Simulation summary

Calculations on diamond-cubic Ge (space group Fd-3m) with HSE06 yield a computed band-gap energy of 0.7 eV.

Calculations on Ba<sub>2</sub>InLi<sub>2</sub> (space group No. 15) with r2SCAN (remark: the magnetic order is undecided) yield a magnetic moment of 0.2 μB per atom.